Simulation summary

When MgCa2Cs3Cl9 (P-3m1) is calculated with r2SCAN+rVV10, the one-dimensional r.m.s. amplitude of vibration of cesium atoms at 0 K is 0.051 angstrom, the one-dimensional r.m.s. amplitude of vibration of calcium atoms at 0 K is 0.051 angstrom, the one-dimensional r.m.s. amplitude of vibration of magnesium atoms at 0 K is 0.059 angstrom and the one-dimensional r.m.s. amplitude of vibration of chlorine atoms at 0 K is 0.067 angstrom. We ran r2SCAN+rVV10 on BaSeF (C2/m) and found that its volume per atom is 24.1 Å3/atom. We ran r2SCAN+rVV10 on Ba6TeSe5 (C2/m) (at 600 K) and found that its lattice thermal conductivity along the a axis within a single 100 nm grain is 1.8 W/m·K, its phonon thermal conductivity in the b direction inside one 100 nm grain is 1.7 W/m·K and its lattice thermal conductivity κ_L of an individual 100 nm crystallite along the c axis is 1.8 W/m·K. We ran r2SCAN+rVV10 on 1T-SiTe2 and found that its F_vib(50 K) is 26 meV/atom, its F_vib(100 K) is 20 meV/atom, its F_vib(200 K) is -4 meV/atom, its F_vib(298 K) is -39 meV/atom, its F_vib(600 K) is -191 meV/atom and its F_vib(1000 K) is -452 meV/atom.